First-principles data

At the HSE06 level, K4 Ni1 Se4 Zn1 [C2/m, #12] (remark: doubtful: the cell and its end members may not have kept one structure) shows an energy relative to the composition-weighted average of K2NiSe2 and K2ZnSe2 in their Immm forms of 4.701 meV per atom.